When a Cd₃Hg₂SeTe₄(100) slab (Imm2) (9.1 Å film) is calculated with PBEsol, the electron affinity (EA) is 4.18 eV.
We ran r2SCAN on Ca2BiS (R-3m) and found that its E_form is -1.62 eV per atom.
When a Ni₂AuIn₄(10-11) slab (R-3m) (7.2 Å film) is calculated with HSE06, the near-Fermi-level density of states (DOS, window half-width ≈ 0.2 eV) is 0.414 states/eV per atom.
We ran PBEsol+DMFT on a CaNiPN(100) slab (P4/nmm) (9.0 Å film) and found that its maximum dynamically screened moment of a d shell in the paramagnetic state is 0.033 Bohr magnetons, its largest instantaneous d-shell magnetic moment is 0.775 Bohr magnetons and its mass enhancement m*/m is 1.026.
When Cd₆S₂SeTe₃ (Cm) is calculated with PBEsol, the effective mass of electrons is 0.06 m₀.
We ran LDA on Ba_Sr in SrBi₂O₄ (C2/m) (1 in 4) and found that its calculated largest energy gap near the Fermi level is 2.613 eV and its calculated gap between the highest occupied and lowest unoccupied levels is 2.613 eV.
We ran LAK on Pb₂CdHgSn₄Se₈ (P2/m) and found that its near-Fermi-level density of states (DOS, window half-width ≈ 0.4 eV) is 0.197 states/eV per atom.
We ran r2SCAN+rVV10 on Au_Se (site 2 of 2) in selenium dioxide (Pmc2₁) (1 in 8) and found that its substitution energy is 3.80 eV.
We ran r2SCAN+SOC on Si_As in Ba₂As (Pnma) (1 in 8) and found that its near-Fermi-level density of states (DOS, window half-width ≈ 0.4 eV) is 0.691 states/eV per atom.
We ran M05-2X on W₂S₂SeTe (P3m1) and found that its calculated gap between the highest occupied and lowest unoccupied levels is 2.857 eV.
We ran HSE06 on the (110) surface of Cs3CoH6 (Fm-3m) (9.3 Å film) and found that its calculated band gap is 2.62 eV.
When Li₂TaVS₄ (Amm2) is calculated with PBEsol+DMFT, the maximum dynamically screened moment of a d shell in the paramagnetic state is 0.189 Bohr magnetons and the largest instantaneous d-shell magnetic moment is 1.857 Bohr magnetons.